Simulation summary

crystal, symmetry, system, method, remark, result
Hf (hafnium), P63/mmc, "interstitial C atom, CH4/H2 atmosphere at 1 bar per gas, in the absence of compound formation", r²SCAN+rVV10 on rescaled r²SCAN geometries, "the same calculation in r2SCAN missed its lab check on heats of solution; beyond the dilute limit, so only a formal value", log₁₀ solubility of C (C/host atomic ratio) at 100 °C 23.1; log₁₀ solubility of C (C/host atomic ratio) at 400 °C 15.1; log₁₀ solubility of C (C/host atomic ratio) at 800 °C 11.7
Mg solute atom at the Σ9 (114) symmetric tilt grain boundary about the [1-10] axis in body-centred cubic W, -, "substituted for the most compressed W atom, one solute atom per 0.85 nm² of grain boundary", DFT-r2SCAN, this method missed its lab check, impurity segregation energy with respect to the substitutional position in bulk W (negative = attractive) -0.04 eV
F on O's site in amorphous In-Ga-Zn oxide (In:Ga:Zn = 1:4:1), -, "at an O site originally bonded to Ga at 1.80 Å, Ga at 1.81 Å, Ga at 2.03 Å", DFT-HSE06, a learned potential made the glass; not checked against measurements; one site in one model, "Fermi level, counted upwards from the conduction band minimum, at which the ion takes two electrons and parts into a neutral O vacancy and a distant ion (charge +1) -0.14 eV"
fluorine-terminated silicon (100) in the 2×1 reconstruction (one F at each end of every dimer), -, "one impact of a neutral 5 eV F atom, normal incidence at 0 K, aimed 0.1 Å off the highest Si, the path missing an F 1.5 Å above the top by 0.59 Å and a top-level Si by 0.10 Å, z measured downward from the host's highest atom, negative above it", r²SCAN molecular dynamics, "the total energy wasn't well conserved; one trajectory, not a mean", potential energy change at 459.1 fs -0.23 eV